First-principles data

Calculations on Pu2Pt2Sn [P4/mbm] with DFT-r2SCAN yield a density of 14.6 g/cm³.

With r2SCAN+U, we obtain for BaFe3(CO3)4 [R3] a density of 3.99 g/cm³.

Calculations on Ba3Zn2(BO3)3F [Pnma] with DFT-r2SCAN yield a density of 4.86 g/cm³.

With DFT-r2SCAN, we obtain for LaCoNi4 [Cmmm] a density of 8.42 g/cm³.

With r2SCAN+rVV10, we obtain for BiAuSnTe3 [P2_1/m] a density of 8.16 g/cm³.

Calculations on Sr2Pt3AgIn4 [P-4m2] with DFT-r2SCAN yield a density of 9.25 g/cm³.

With r2SCAN+rVV10, we obtain for C4H5BrN2S [Pca21] a density of 1.94 g/cm³.

With DFT-r2SCAN, we obtain for SrPt2P2 [P4/nmm] a density of 9.93 g/cm³.

Calculations on BaRh2Zn2 [Fddd] with DFT-r2SCAN yield a density of 7.58 g/cm³.

With DFT-r2SCAN, we obtain for CeCu2Ge2 [I4/mmm] a density of 7.80 g/cm³.

Calculations on C14H20CaO2 [Fdd2] with r2SCAN+rVV10 yield a density of 1.32 g/cm³.

With r2SCAN+U, we obtain for KTi3Si2O(PO4)6 [P-31c] a density of 2.66 g/cm³.

With DFT-r2SCAN, we obtain for Y(SeO3)F [P21/m] (remark: elastically unstable) a density of 3.88 g/cm³.

With r2SCAN+rVV10, we obtain for Ba2Ca2P2Se [I4/mmm] a density of 3.59 g/cm³.

Calculations on Ca2Pt4InSb3 [P-4m2] with DFT-r2SCAN yield a density of 9.98 g/cm³.

Calculations on Ca2AlTaO6 [I4/m] with DFT-r2SCAN yield a density of 5.75 g/cm³.